1. a-SiO2 surface at a coverage of 4.1 OH/nm², band of the Si-O stretch of OH bonded to Si (one mode per cell) at the reacting site after the step O-H* + SiMe3Cl → O-SiMe2Cl* + CH4, 1.5 nm² cell: r²SCAN+rVV10 (remark: not checked against measurements; one small patch, and a learned potential made the glass; the product may have lower forms; less sure, as it couples to atoms that were held) infrared intensity per cell for polarization perpendicular to the surface 51 km/mol